DFT results

Sb$_{2}$Se$_{2}$Te (space group R$\bar{3}$m), Au$_{\mathrm{Sb}}$ defect, 1 of 26 replaced; HSE06 (remark: doubtful: it includes the strain energy of another functional's geometry); substitution energy 1.40 eV